{"formula": "baddeleyite-type HfO2", "case": "Ru dopant on a Hf site (Ru(Hf)), net magnetization 0 μB (q = -2), 1 μB (q = -3)", "xc": "r²SCAN", "remark": "a lower electronic state was found; one charge is never the lowest (negative U); such energies were too low in their lab check", "vertical photoionisation energy for electron release from charge state -3 [eV]": 2.80}